Computed values

| Compound | Symmetry | Case | Functional | Calculated E_g [eV] |
|---|---|---|---|---|
| SnGeO4 | Cmmm | under biaxial strain of +2.4% in the (100) plane | mBEEF | 1.24 |
| RbSc5Te8 | C2/m | -1% uniaxial deformation along [100] | HSE | 1.09 |
| Co2WSi3 | P-4m2 | - | HSE | 0.62 |
| AgNCO | P2_1/m | under an applied pressure of 3 GPa | GLLB-SC | 4.80 |
| WCrOs | Imma | - | MS-B86bl | 0.00 |
| RhBiSe | P2_13 | under biaxial strain of +1% in the (111) plane | mBJ | 0.40 |
| Co2BiSbO6 | R-3 | moments aligned ferromagnetically | r²SCAN | 0.00 |
| CoAg2CuSn4 | P3m1 | - | HISS | 0.00 |
| Nb3VSe10 | Pm | - | HSE06+D3(BJ) | 0.36 |
| C52H46O4 | P-1 | under an applied pressure of 4 GPa | rev-vdW-DF2 | 1.65 |
| Fe3AlGe2 | P6/mmm | - | GGA-PBEsol | 0.00 |
| Y2Ni2O7 | Fd-3m | - | PBEsol+DMFT | 1.02 |